DFT results

| Formula | Symmetry | Theory | VB spin splitting [meV] | Valence-band spin-splitting constant [eV Å] | Magnitude of the conduction-band spin splitting [meV] | Spin-splitting parameter α of the conduction band [eV Å] |
|---|---|---|---|---|---|---|
| barium orthotellurate | R-3 | r²SCAN+SOC | 0.00 | 0.00 | 0.00 | 0.00 |
| 6R-PbI2 | R-3m | r²SCAN+SOC | 0.00 | 0.00 | 0.00 | 0.00 |